GaN (wurtzite), Mg content 8.33% and Zr content 8.33% of cation sites, (0001) film, εxx = εyy = -2%, single SQS cell (Ga₄₀Mg₄Zr₄N₄₈), lowest unconstrained switching pathway found, 48 f.u. switched by r2SCAN+rVV10 → transition-state volume per cation 23.44 Å^3, lattice parameter ratio c/a of the transition-state structure 1.703, calculated electronic band gap (at the transition state) 2.30 eV
Pca2₁ HfO₂ with Ba on 3.12% and Mo on 3.12% of the cation sites, unstressed, one Hf₃₀BaMoO₆₄ SQS, +P to −P along the lowest unconstrained path located, 32 f.u. switched by r2SCAN+rVV10 → transition-state volume per cation 33.72 Å^3, calculated electronic band gap (at the transition state) 2.56 eV
layered hexagonal (held flat) GaN with Zn on 16.7% of the cation sites and Ge on 16.7% of the cation sites, stress-free, one quasi-random Ga32Zn8Ge8N48 cell by r2SCAN+rVV10 → V per cation 22.24 Å^3, ratio of lattice constants c/a 1.421
polar orthorhombic (Pca21) HfO2 with Al on 6.25% of the cation sites and Ta on 6.25% of the cation sites, (001) film at 0% biaxial strain, one quasi-random Hf28Al2Ta2O64 cell, uniform polarization reversal through the tetragonal structure by r2SCAN+rVV10 (remark: the tetragonal structure is distorted) → transition-state volume per cation 32.86 Å^3, calculated electronic band gap (at the transition state) 4.41 eV
Pca2₁ ZrO₂ with an uncompensated oxygen-vacancy concentration of 1.56% of the O sublattice, in-plane lattice fixed to that of the (111)-oriented polar phase under 0% biaxial strain, own lowest-energy orientation, Zr₃₂O₆₃ supercell by r2SCAN+rVV10 → V per cation 33.83 Å^3, σin-plane, mean (+ tensile, − compressive) 0.0 GPa
AlN in the flat-layer P6_3/mmc-type hexagonal structure (planarity imposed), with Be on 16.7% and Ti on 16.7% of cation sites, fully relaxed, single Al₃₂Be₈Ti₈N₄₈ SQS by r2SCAN+rVV10 → V per cation 19.36 Å^3, ratio of lattice constants c/a 1.290
AlN (wurtzite), Ca content 8.33% and Ti content 8.33% of cation sites, (0001) film, εxx = εyy = -3%, single SQS cell (Al₄₀Ca₄Ti₄N₄₈), lowest unconstrained switching pathway found, 48 f.u. switched by r2SCAN+rVV10 → transition-state volume per cation 21.67 Å^3, lattice parameter ratio c/a of the transition-state structure 1.706, calculated electronic band gap (at the transition state) 2.09 eV
AlN (wurtzite), Ca content 16.7% and Ti content 16.7% of cation sites, (0001) layer under equibiaxial strain of +2%, one Al₃₂Ca₈Ti₈N₄₈ special quasi-random cell, domain-wall-free polarity inversion through the h-BN-like layered structure by r2SCAN+rVV10 → transition-state volume per cation 21.20 Å^3, lattice parameter ratio c/a of the transition-state structure 1.344, calculated electronic band gap (at the transition state) 0.70 eV